perovskite phase of BaSnO₃, film orientation: (001), biaxial strain: -2%, SG: I4/mcm, axes: pseudocubic, a ≤ b; LDA (remark: the same calculation in PBEsol on the r2SCAN+rVV10 structure missed its lab check); optical permittivity along a 4.68; optical permittivity along b 4.68; optical permittivity along c 4.76
8-formula-unit anatase TiO₂ cell containing 1 substitutional Ga_Ti and 1 interstitial Li_i, most stable configuration found, fully relaxed cell, P222 symmetry, ideal anatase axes with a ≤ b; PBEsol on r2SCAN+rVV10 geometries (remark: this method missed its lab check); optical permittivity along a 6.46; optical permittivity along b 6.46; optical permittivity along c 5.89
gallium- and antimony-doped TiO₂ anatase (1 Ga and 1 Sb in place of titanium in 8 formula units), lowest-energy arrangement identified, zero stress, space group P4̄2m, ideal anatase cell setting with a ≤ b; LDA (remark: the same calculation in PBEsol on the r2SCAN+rVV10 structure missed its lab check); optical permittivity along a 6.11; optical permittivity along b 6.11; optical permittivity along c 5.67
a (110) superlattice of perovskite SrTiO3 and LaAlO3, 2 and 2 cation planes in turn, stress-free, space group P2/m, pseudocubic axes a ≤ b; PBEsol on r2SCAN+rVV10 geometries (remark: this method missed its lab check); optical permittivity along a 5.40; optical permittivity along b 5.40; optical permittivity along c 5.45
rutile TiO₂ supercell (16 formula units) containing 1 interstitial H plus 1 Y substituting for Ti, lowest in energy of the arrangements tried, relaxed to σ_ij = 0, P1 space group, indexed on the ideal rutile cell with a ≤ b; PBEsol on r2SCAN+rVV10 geometries (remark: this method missed its lab check; the rutile cell can't hold a distortion that may lower it); optical permittivity along a 6.85; optical permittivity along b 6.87; optical permittivity along c 8.06
Ruddlesden-Popper Sr2HfO4, (001) film at 0% biaxial strain, space group P42/ncm, the ideal Ruddlesden-Popper cell's axes a ≤ b; PBEsol on r2SCAN+rVV10 geometries (remark: this method missed its lab check); optical permittivity along a 4.09; optical permittivity along b 4.09; optical permittivity along c 4.09
TiO₂ (structure type: anatase), (100) film at -3% biaxial strain, space group Imma, the ideal anatase cell's axes; PBEsol on r2SCAN+rVV10 geometries (remark: this method missed its lab check; its symmetry isn't settled); optical permittivity along a 6.56; optical permittivity along b 7.12; optical permittivity along c 6.14
perovskite phase of BaZrO₃, film orientation: (001), biaxial strain: -1%, SG: I4/mcm, axes: pseudocubic, a ≤ b; LDA (remark: the same calculation in PBEsol on the r2SCAN+rVV10 structure missed its lab check); optical permittivity along a 4.92; optical permittivity along b 4.92; optical permittivity along c 4.98
perovskite phase of BaTiO₃, film orientation: (001), biaxial strain: 0%, SG: R3m, axes: pseudocubic, a ≤ b; PBEsol (remark: the same calculation in PBEsol on the r2SCAN+rVV10 structure missed its lab check); optical permittivity along a 6.00; optical permittivity along b 6.00; optical permittivity along c 6.01
perovskite phase of SrZrO₃, (001)-oriented film under 0% biaxial strain, Pnma phase, pseudocubic axes with a ≤ b; LDA (remark: the same calculation in PBEsol on the r2SCAN+rVV10 structure missed its lab check); optical permittivity along a 4.67; optical permittivity along b 4.64; optical permittivity along c 4.67
16-formula-unit anatase TiO₂ supercell with 1 Ge substituted for Ti, unstressed P4̄m2 structure, a ≤ b in the ideal anatase setting; LDA (remark: the same calculation in PBEsol on the r2SCAN+rVV10 structure missed its lab check); optical permittivity along a 6.67; optical permittivity along b 6.67; optical permittivity along c 6.16
TiO₂ (rutile phase, 8-f.u. supercell, 1 Ti replaced with Zr), stress-free, space group C2/m, the ideal rutile cell's axes a ≤ b; PBEsol on r2SCAN+rVV10 geometries (remark: this method missed its lab check); optical permittivity along a 6.83; optical permittivity along b 6.83; optical permittivity along c 8.14